Computed values

formula, space group, theory, plasma frequency ω_p [eV], Fermi velocity v_F (rms) [×10⁵ m/s], electrical resistivity times electron MFP [×10⁻¹⁶ Ω m²], minimum plasma energy ħω_p [eV], ħω_p (max) [eV], best-axis ρλ [×10⁻¹⁶ Ω m²]
Zn6Cu2Ni, P-3m1, r2SCAN meta-GGA, 7.46, 10.9, 9.79, 6.76, 7.78, 9.07
Zr2PSe2, R-3m, r²SCAN+rVV10, 3.70, 6.30, 23.2, 1.56, 4.40, 16.5